Formula	Symmetry	Case	Functional	Remark	Result
disodium calcium diphosphate (Na2CaP2O7)	P-1	germanium atom occupying a phosphorus lattice site (site 2 of 2), 1 in 8	PBEsol	-	total spin moment per cell 1 Bohr magnetons; maximum site-projected spin moment 0.248 Bohr magnetons
CaAl2SiO6	Cc	Ge substituting for Al (4-fold site), 1 in 8	r2SCAN+D3(BJ)	-	total spin moment per cell 1 Bohr magnetons; maximum site-projected spin moment 0.165 Bohr magnetons
Sc7GaN8	C2/m	neutral Sc vacancy (site 4 of 4), 32-atom cell	r2SCAN+rVV10	doubtful: the moment doesn't fit the electron count, so bands are partly filled on this k-mesh	total spin moment per cell 1.17 Bohr magnetons; maximum site-projected spin moment 0.223 Bohr magnetons
Mn1 O6 Pb1 Te1	P312	fluorine atom occupying an oxygen lattice site, 16.7% F	PBEsol	not the ground state	total spin moment per cell 4 Bohr magnetons; maximum site-projected spin moment 3.247 Bohr magnetons
MnCN2	R-3m	P substituting for N, 1 in 16	OFR2	-	total spin moment per cell 0.000 Bohr magnetons; maximum site-projected spin moment 4.390 Bohr magnetons
rock-salt lead(II) telluride	Fm-3m	rhenium atom occupying a lead lattice site, 12.5% Re	PBEsol	doubtful	total spin moment per cell 0.407 Bohr magnetons; maximum site-projected spin moment 0.297 Bohr magnetons
In1 Li1 Mg1 O3	Imm2	nitrogen atom occupying an oxygen lattice site (site 3 of 3), 1 in 15	TM	-	total spin moment per cell 1 Bohr magnetons; maximum site-projected spin moment 0.525 Bohr magnetons
Pb4Hf3TiO12	Pm	Al substituting for Pb (site 3 of 3), 1 in 8	r2SCAN+rVV10	-	total spin moment per cell 1 Bohr magnetons; maximum site-projected spin moment 0.132 Bohr magnetons
Bi2O2BrI	-	neutral Bi-on-I antisite in a sheet, 24-atom cell	r2SCAN	doubtful	total spin moment per cell 2 Bohr magnetons; maximum site-projected spin moment 1.177 Bohr magnetons
Al4 As1 In1 P4	Imm2	neutral missing phosphorus atom (site 2 of 4), 30-atom cell	r2SCAN	-	total spin moment per cell 1 Bohr magnetons; maximum site-projected spin moment 0.063 Bohr magnetons
Co3Ag4Cu5	P3m1	Cd substituting for Cu (site 2 of 5), 20% Cd	PBEsol	doubtful	total spin moment per cell 4.965 Bohr magnetons
Cs4 S1 Se1	R-3m	chlorine atom occupying a sulfur lattice site, 1 in 4	LDA	doubtful	total spin moment per cell 0.000 Bohr magnetons; maximum site-projected spin moment 0.000 Bohr magnetons
pyrochlore Sc2Mn2O7	-	titanium atom occupying a scandium lattice site, 1 in 8	r2SCAN	-	total spin moment per cell 25 Bohr magnetons; maximum site-projected spin moment 2.860 Bohr magnetons
Cs2NaLi3As2	Pm	neutral Na-on-As antisite (next to 4 Li and 2 Na), 32-atom cell	LDA	-	total spin moment per cell 0.002 Bohr magnetons; maximum site-projected spin moment 0.000 Bohr magnetons
Br6 Pb1 Rb4	R-3c	gallium atom occupying a lead lattice site, 1 in 4	r2SCAN	-	total spin moment per cell 1 Bohr magnetons; maximum site-projected spin moment 0.389 Bohr magnetons
Ag2NiCr2Se6	C2/m	neutral Se vacancy (site 2 of 2), 33-atom cell	HSE06	-	total spin moment per cell 0.741 Bohr magnetons; maximum site-projected spin moment 3.225 Bohr magnetons
Br2 O6 Sr1	Cc	nitrogen atom occupying an oxygen lattice site (site 6 of 6), 1 in 24	PBEsol	-	total spin moment per cell 1.001 Bohr magnetons; maximum site-projected spin moment 0.551 Bohr magnetons
Al1 In1 N2	Pm	carbon atom occupying a nitrogen lattice site (site 2 of 8), 6.25% C	r2SCAN	doubtful: the k-mesh, or the interpolation on it, may be too coarse	total spin moment per cell 0.498 Bohr magnetons; maximum site-projected spin moment 0.180 Bohr magnetons
Cu1 Li1 O4 Sr2	P4/mmm	neutral copper-on-lithium antisite, 32-atom cell	mBJ	doubtful	total spin moment per cell 0.000 Bohr magnetons; maximum site-projected spin moment 0.558 Bohr magnetons
Ca2 La1 O6 Ru1	Pc	sulfur atom occupying an oxygen lattice site (site 4 of 6), 1 in 24	r2SCAN+D3(BJ)	not the ground state	total spin moment per cell 12 Bohr magnetons; maximum site-projected spin moment 1.795 Bohr magnetons
Sc6ReO12	R-3	neutral O vacancy (4-fold site), 38-atom cell	r2SCAN	-	total spin moment per cell 4 Bohr magnetons; maximum site-projected spin moment 1.067 Bohr magnetons
Cu2NiSnO4	P2/m	Cd substituting for Cu (site 1 of 2), 1 in 8	r2SCAN	doubtful: the moment doesn't fit the electron count, so bands are partly filled on this k-mesh	total spin moment per cell 7.868 Bohr magnetons; maximum site-projected spin moment 1.657 Bohr magnetons
copper(II) metasilicate (CuSiO3)	Pmma	scandium atom occupying a copper lattice site, 8.33% Sc	rVV10	not the ground state	total spin moment per cell 10 Bohr magnetons; maximum site-projected spin moment 0.637 Bohr magnetons
barium titanium oxide (BaTiO3)	Amm2	arsenic atom occupying a titanium lattice site, 1 in 6	PBEsol	doubtful	total spin moment per cell 0.333 Bohr magnetons; maximum site-projected spin moment 0.060 Bohr magnetons
TiGeO4	Cmmm	neutral H interstitial, 24-atom cell	PBEsol	doubtful	total spin moment per cell 0.114 Bohr magnetons; maximum site-projected spin moment 0.027 Bohr magnetons
chalcopyrite copper aluminum sulfide	I-42d	iron atom occupying a copper lattice site, 1 in 8	SCAN+rVV10	-	total spin moment per cell 3 Bohr magnetons; maximum site-projected spin moment 2.659 Bohr magnetons
rhombohedral perovskite lanthanum gallium oxide	-	tungsten atom occupying a gallium lattice site, 1 in 8	r2SCAN+D3(BJ)	-	total spin moment per cell 3 Bohr magnetons; maximum site-projected spin moment 1.475 Bohr magnetons
K2Cr2O7	C2/c	neutral Cr vacancy, 44-atom cell	PBEsol+U	-	total spin moment per cell 6 Bohr magnetons; maximum site-projected spin moment 1.823 Bohr magnetons
Al1 La1 O8 Ta2	Cm	neutral native aluminum interstitial, 24-atom cell	EV93	-	total spin moment per cell 1.002 Bohr magnetons; maximum site-projected spin moment 0.351 Bohr magnetons
cubic zinc(II) sulfide	-	tantalum atom occupying a zinc lattice site, 1 in 27	BEEF-vdW	doubtful: the moment doesn't fit the electron count, so bands are partly filled on this k-mesh	total spin moment per cell 1.437 Bohr magnetons; maximum site-projected spin moment 0.866 Bohr magnetons
Ca1 Mg6 O8 V1	P4/mmm	neutral missing oxygen atom (next to 1 Ca and 5 Mg), 32-atom cell	BLYP	-	total spin moment per cell 6 Bohr magnetons; maximum site-projected spin moment 2.615 Bohr magnetons
Hf3 S10 Ta1 V1	P3m1	neutral vanadium-on-hafnium antisite (site 1 of 3), 45-atom cell	HSE06+D3(BJ)	-	total spin moment per cell 4.179 Bohr magnetons; maximum site-projected spin moment 1.186 Bohr magnetons